DFT results

Task: estimate the r²SCAN+rVV10 with HSE06 band edges result for Pnma NdRhO3(100) on Fd-3m Si(110) (remark: 4f levels left out).
Answer: VBO (NdRhO3 − Si) -1.16 eV and CBO (NdRhO3 − Si) -0.0112 eV

Task: estimate the a dielectric-dependent hybrid + spin-orbit coupling result for BaZr0.25Ti0.75O3/Ba0.5Pb0.5SnO3 on BaSnO3(001) (remark: this method failed a lab check: barrier for electrons).
Answer: CBO (Ba0.5Pb0.5SnO3 − BaZr0.25Ti0.75O3) -0.400 eV

Q: What does r²SCAN+rVV10 give for a film of hexagonal Re(0001) on tetragonal CuInSe2(101)?
A: The shortest interatomic distance across the interface is 2.48 angstrom and the interface dipole potential is 0.236 eV.

Task: estimate the r²SCAN+rVV10 result for CoAl(110)/SrF2(111).
Answer: equilibrium interface separation deq 2.18 angstrom